DFT results

DFT (PBEsol) predicts that KNaLiRhH₆ in No. 216 has a density of 2.815 g/cm³, a mean distance to the nearest neighbour of 1.907 Å, a lattice constant a of 7.488 Å, a mean distance from Na to its 12 nearest neighbours of 2.655 Å and a mean distance from K to its 12 nearest neighbours of 2.655 Å.

DFT (PBEsol) predicts that the CuInSn (100) surface in No. 129 (film thickness 11.2 Å) has a surface energy of 0.7 J/m2.

TM gives Ti₄Mo₂Si₅ in No. 15 a density of states within about 0.4 eV of the Fermi level of 0.496 states/eV per atom.

HSE06 hybrid DFT gives a neutral native Sn interstitial in CaLaInSn in No. 216 (32 atoms per supercell) a density of states within about 0.4 eV of the Fermi level of 0.505 states/eV per atom.

DFT-LDA predicts that WIr in P4/mmm has a calculated band gap of 0.0 eV.

HSE06 hybrid DFT predicts that the (10-10) facet of cesium hexachlorostannate (Cs₂SnCl₆) in No. 164 (film thickness 18.7 Å) has a surface energy of 0.1 J/m2.

r2SCAN meta-GGA gives the (100) surface of LaRuIrP2 in P4/nmm (4.2 Å film) a work function of 3.6 eV.

r2SCAN meta-GGA predicts that the TiMnRuSn (110) surface in No. 216 (film thickness 6.5 Å) (remark: doubtful) has a calculated band gap of 0.0 eV.

HSEsol+SOC gives a (100) thin film of SrAg₅In (around 7 Å in thickness) a density of states within about 0.2 eV of the Fermi level of 0.292 states/eV per atom.

DFT (PBEsol) predicts that a neutral Ge vacancy (site 3 of 3) in Ti4Pt4Ge3Si in R3m (36-atom cell, from the pure elements) (remark: doubtful) has a formation energy of 4.3 eV.

HSE06 hybrid DFT gives CuIn₂S₂Se₂ in No. 5 a density of states within about 0.4 eV of the Fermi level of 0.522 states/eV per atom.

HSE06 hybrid DFT gives Te on the S site (site 2 of 4) in MgZn₃S₂Se₂ in No. 156 (1 in every 12 substituted) a calculated widest gap near the Fermi level of 2.531 eV and a calculated gap between filled and empty levels of 2.531 eV.